Calculated properties

Task: estimate the r²SCAN+SOC result for holes in GaIn7P8 in F-43m (remark: The undoped crystal's own electrons and holes change the coefficient by 10 μV/K or more up to 10¹⁸ per cm³ at 900 K, and the second set's often at heavier doping and lower temperature too. Those values hang on the gap, and on giving electrons and holes the same relaxation time. r2SCAN usually makes a gap too narrow. HSE06 gives these bands a gap of 1.42 eV).
Answer: Seebeck coefficient at 300 K and a carrier concentration of 1e+18 cm⁻³ 520 μV K⁻¹, Seebeck coefficient at 300 K and a carrier concentration of 1e+19 cm⁻³ 326 μV K⁻¹, Seebeck coefficient at 300 K and a carrier concentration of 1e+20 cm⁻³ 158 μV K⁻¹ and Seebeck coefficient at 300 K and a carrier concentration of 1e+21 cm⁻³ 48 μV K⁻¹

Task: estimate the HSE06+SOC result for holes in BeZrSi in P63/mmc.
Answer: Seebeck coefficient at 300 K and a carrier concentration of 1e+18 cm⁻³ -14 μV K⁻¹, Seebeck coefficient at 300 K and a carrier concentration of 1e+19 cm⁻³ -14 μV K⁻¹, Seebeck coefficient at 300 K and a carrier concentration of 1e+20 cm⁻³ -8 μV K⁻¹ and Seebeck coefficient at 300 K and a carrier concentration of 1e+21 cm⁻³ 34 μV K⁻¹